Computed values

compound, space group, case, functional, remark, formation energy [eV/atom], experimental value
lead monoxide, #186, -, optB88-vdW, -, -1.1, "PbO (α, tetragonal, P4/nmm): formation enthalpy -219 kJ/mol"
La4Y2Ge3Se3, P-1, -, PBEsol, -, -1.4, -
C4H14F2CoN2O6, #14, -, r2SCAN, -, -0.9, -
ZrSnS2Se2, #164, -, LDA, doubtful: it includes the strain energy of another functional's geometry, -1.0, -
CoSbTe, #31, -, MACE-MPA-0 (machine-learned potential), -, -0.2, -
SrAuGe2, #63, -, PET-MAD-S 1.6 (machine-learned potential), -, -0.5, -
AuAgF6, #149, -, PBEsol, -, -1.1, -
CoAu3C6N6, #162, -, HSE06, doubtful: it includes the strain energy of another functional's geometry, 0.4, -
Ti4Fe5Ga, #123, -, PET-OMat-S (machine-learned potential), -, -0.4, -
Mg2CdCl6, #12, -, PET-OMat-S+D3(BJ) (machine-learned potential), -, -1.9, -
V4SiSe8, #216, -, SevenNet-0 (machine-learned potential), -, -0.7, -
In2Ga2PSb3, P4mm, -, HSE06, doubtful: it includes the strain energy of another functional's geometry, 0.1, -
Ba2SiGeTe6, P-1, P-1 order with 0% unlike pairs, BEEF-vdW, doubtful: it includes the strain energy of another functional's geometry, -0.7, -
BaMgYTaO6, #216, -, PBEsol, -, -3.0, -
Sr2Ag2SeTeF2, #8, -, HSE06, -, -2.1, -
Co2IrPd, #11, -, HSE06, doubtful: it includes the strain energy of another functional's geometry, -0.1, -
Ga2Sn4BiAs, #1, -, PET-OMat-S (machine-learned potential), -, 0.0, -
ZrW3S5Te3, P3m1, -, rev-vdW-DF2, -, -0.7, -
V12PbAs3, #202, -, PBEsol, -, -0.3, -
MgIrSn2, #63, -, MS-PBEl, doubtful: it includes the strain energy of another functional's geometry, -0.4, -
Sn2Hg2SSeTe2, R3m, -, BEEF-vdW, doubtful: it includes the strain energy of another functional's geometry, -0.1, -
WSn2S4Se2, #1, P1 atomic arrangement, PET-OMat-S (machine-learned potential), doubtful: it includes the strain energy of another functional's geometry, -0.4, -
Hf3TaC2N2, R-3m, -, RPA@r²SCAN, -, -1.4, -
In4GaYN6, #143, -, LDA, doubtful: it includes the strain energy of another functional's geometry, -0.5, -